First-principles data

r2SCAN run on Ni-for-Al substitution at the Σ5 (210)[001] symmetric tilt grain boundary in NiAl of CsCl type, one antisite atom per 0.73 nm² (remark: not checked against measurements) finished: solute segregation energy to the energetically preferred site from a substitutional site in bulk NiAl (negative if bound) = -0.33 eV